First-principles data

With HSE06, we obtain for tungsten diarsenide (C2/m) (+1% biaxial strain in (001), no Poisson relaxation) a theoretical VBM–CBM gap of 0.00 eV.
Calculations on AuPd2Sn (P4/mmm) with LDA yield a theoretical VBM–CBM gap of 0.00 eV.